Calculations on orthorhombic AlIn2PSb2 (F222) with PET-OMAD-S (machine-learned potential) (remark: without LO-TO splitting) yield a top zone-centre optical mode of 259 cm-1. With MACE-MPA-0 (machine-learned potential), we obtain for orthorhombic WCo5 intermetallic (Cmmm) (+2.4% (001) biaxial strain, out-of-plane dimension fixed) a strain energy per atom of 18.67 meV/atom and a ⟨σ∥⟩ (tension positive) of 10.19 GPa. With PET-MAD-S 1.6 (machine-learned potential), we obtain for cubic rubidium mercury fluoride (Rb2HgF6) (Fm-3m) a longitudinal wave speed cL in a polycrystal of 2.441 km/s, a vt (polycrystal) of 1.381 km/s and a Debye temperature from elastic constants of 174.2 K. With SevenNet-l3i5 (machine-learned potential), we obtain for Mo5W4Al (P4/mmm) a mean atomic volume of 15.9 A^3/atom. Calculations on trigonal PtS3SnTe (P3m1) with DFT-LDA yield a mean atomic volume of 21.2 A^3/atom. With HSE06+D3(BJ), we obtain for triclinic C16H12N2O8PtS4 (P-1) (at p = 6 GPa) (remark: doubtful: the cell isn't fully relaxed) a lowest zone-centre optic mode frequency (negative when imaginary) of 76.96 cm-1. With rev-vdW-DF2, we obtain for ZrSe2O6 (P-3m1) (+3% biaxial strain in the (0001) plane, other dimensions held) (remark: doubtful) an average electron effective mass of 0.80 m_e. Calculations on tetragonal Pt5Ni3 intermetallic (I-4m2) with r2SCAN meta-GGA yield a DOS within ~0.2 eV of EF of 1.178 states/eV per atom, an electron spin polarization in an energy window around EF of -52.54 % and a largest local spin magnetic moment μ_spin of 1.036 μB.